Computed values

We ran DFT-r2SCAN on the (011) face of orthorhombic La3BiO6 (Ibca, #73) and found that its E_surf is 0.74 J/m^2. We ran r2SCAN+U on triclinic GdWO4Br (P-1, #2) and found that its shear modulus of elasticity is 20 GPa and its E-modulus is 53 GPa.